We ran r²SCAN+rVV10 on a Hf substitutional on La in La2Zn17 (R-3m) (1 in 4) and found that its substitution energy is 1.86 eV.

When an In substitutional on Mg in KMgScN2 (P-4m2) (1 in 8) is calculated with DFT (PBE), the theoretical widest gap near the Fermi level is 1.341 eV and the theoretical gap between filled and empty levels is 0.000 eV.

We ran HSE06@PBE on HfSnGe2O8 (C222) and found that its theoretical band gap is 3.50 eV.

When a Cl substitutional on S (next to 3 In) in ordered In0.5Ga0.5S0.5Se0.5 (P3m1) (1 in 8) is calculated with PBE+D3(BJ), the substitution energy is 0.61 eV.